DFT results

1. Y2FeCrO6 (P21/c), (10-1) surface, ending in 2 O over O: r2SCAN+U sphere-integrated magnetic moment of the topmost chromium atoms 2.25 μ_B, sphere-integrated magnetic moment of the topmost iron atoms 3.80 μ_B
2. BaFe2(SeO3)4 (P2/c), (001) surface, ending in O (out of SeO) over half a plane of Ba, Se (out of SeO) and O: r2SCAN+U sphere-integrated magnetic moment of the topmost iron atoms 3.93 μ_B
3. (1-10)-oriented triclinic SrRhF₆ surface (P-1, No. 2), terminated by F over F and F: r²SCAN sphere-integrated magnetic moment of the topmost rhodium atoms 0.58 μ_B
4. (241)-oriented orthorhombic Mg₃VO₄ surface (Cmmm, No. 65), terminated by Mg₃VO₄ over Mg₃VO₄: r2SCAN+U sphere-integrated magnetic moment of the topmost vanadium atoms 2.35 μ_B
5. (01-2)-oriented triclinic GeVTe₃ surface (P-1, No. 2), terminated by Te over Ge: r2SCAN+rVV10 sphere-integrated magnetic moment of the topmost vanadium atoms 1.58 μ_B
6. (110)-oriented monoclinic K₃FeO₃ surface (C2/m, No. 12), terminated by O over K: r2SCAN+U sphere-integrated magnetic moment of the topmost iron atoms 3.62 μ_B
7. (010)-oriented orthorhombic Pr₂Tl surface (Pmmn, No. 59), terminated by Pr over Pr₂Tl₂: r²SCAN (remark: 4f moments left out) sphere-integrated magnetic moment of the topmost praseodymium atoms 0.44 μ_B
8. Fe2Ni (Cmcm), (131) surface, ending in Fe2Ni over Fe2Ni: r²SCAN sphere-integrated magnetic moment of the topmost iron atoms 3.10 μ_B, sphere-integrated magnetic moment of the topmost nickel atoms 0.92 μ_B
9. GdTe (Fm-3m), (100) surface, ending in GdTe over GdTe: r2SCAN+rVV10 sphere-integrated magnetic moment of the topmost gadolinium atoms 7.13 μ_B
10. (001)-oriented tetragonal YCr₂Si₂ surface (I4/mmm, No. 139), terminated by a half-occupied layer of Y over Si: r²SCAN sphere-integrated magnetic moment of the topmost chromium atoms 2.92 μ_B
11. (110)-oriented monoclinic NiV₂O₆ surface (C2/c, No. 15), terminated by O (out of VO₂) over VO (out of VO₂) and O: r2SCAN+U sphere-integrated magnetic moment of the topmost nickel atoms 1.67 μ_B
12. (101)-oriented tetragonal Fe₇Ir surface (P4/mmm, No. 123), terminated by a half-occupied layer of Fe over 2 Fe and FeIr: r²SCAN sphere-integrated magnetic moment of the topmost iron atoms 3.03 μ_B, sphere-integrated magnetic moment of the topmost iridium atoms 0.72 μ_B
13. (10-1)-oriented monoclinic FeB₄O₇ surface (P2₁/m, No. 11), terminated by O over B: r2SCAN+U sphere-integrated magnetic moment of the topmost iron atoms 3.40 μ_B
14. Np(P2S6)2 (I41/a), (101) surface, ending in 2 S over S and P: r²SCAN sphere-integrated magnetic moment of the topmost neptunium atoms 2.96 μ_B
15. (111)-oriented Co₂CrGa Heusler alloy surface, terminated by a half-occupied layer of Ga over Co: r²SCAN sphere-integrated magnetic moment of the topmost cobalt atoms 1.55 μ_B, sphere-integrated magnetic moment of the topmost chromium atoms 1.89 μ_B
16. (101)-oriented tetragonal Co₃Ni₄ surface (I4/mmm, No. 139), terminated by Ni over Co, Ni, Co, Ni and Co: r²SCAN sphere-integrated magnetic moment of the topmost nickel atoms 0.87 μ_B, sphere-integrated magnetic moment of the topmost cobalt atoms 2.07 μ_B